Computed values

ωB97X-D3(BJ) gives the transition state of the gas-phase abstraction reaction between WOF₄ and SiCl₃ to give WOF₃ and SiCl₃F (on the doublet potential energy surface) a F-Si Mayer bond order (additional bond between the two reactants) of 0.22, a total Hirshfeld charge on the first reactant's atoms of -0.14 e and a net spin population on the first reactant's atoms of 0.45.